Computed values

compound  symmetry  case  functional  remark  substitution energy E_sub [eV]
GaAl₅P₆  P31m, no. 157  Si_P (site 2 of 3), 1 in 18  PBEsol  -  2.66
NaIrPb₂O₆  R3, no. 146  vanadium substituting for Pb (site 1 of 2), 1 in 6  r2SCAN  doubtful  -4.05
Au3NbTe4  P-43m  Mg substituting for Au, 1 in 12  PBEsol  -  -0.21
Rh₃S₈  R3̄, no. 148  Se_S (4-fold site), 1 in 24  LAK  doubtful: it includes the strain energy of another functional's geometry  0.24
Sr₂Mg₃Ag₂  C2/m, no. 12  Al_Mg (next to 4 Ag and 2 Mg), 1 in 12  PET-OMat-S (machine-learned potential)  -  -0.02
In7AlP2As6  Pmm2  N substituting for P (next to 4 In), 1 in 4  r2SCAN  -  1.27
B₃N₂P  C222, no. 21  O_N (site 3 of 3), 1 in 8  SevenNet-l3i5 (machine-learned potential)  -  -0.87
Ag₅Cu₃  Pmm2, no. 25  Li_Cu (site 2 of 2), 1 in 12  PBEsol  -  -0.56
CaCuO2  P4/mmm  Se substituting for O, 1 in 16  TM  doubtful: it includes the strain energy of another functional's geometry  4.27
IrGe₄  P3₁21, no. 152  Cd_Ge (site 2 of 3), 1 in 24  PBEsol  -  0.97
Sc₂AgGa  P4/mmm, no. 123  Zn_Ga, 1 in 8  PET-MAD-S 1.6 (machine-learned potential)  -  0.32
HfTa2WSi2  Fmm2  Ge substituting for Si, 1 in 12  PET-OMAD-S (machine-learned potential)  -  0.70
ordered Mg₀.₅Hg₀.₅Te  Pmn2₁, no. 31  Ag_Hg, 1 in 8  HSE06  -  0.92
CoIn₅  I4/mcm, no. 140  Cu_Co, 1 in 4  LDA  doubtful: it includes the strain energy of another functional's geometry  -0.04
Sr₅Ag₂Zn  Fmmm, no. 69  Y_Sr (9-fold site), 1 in 20  r2SCAN+SOC  doubtful: it includes the strain energy of another functional's geometry  0.44
Ti₆Al₂N  P3̄m1, no. 164  Ga_Al, 1 in 6  HSE06  -  -0.22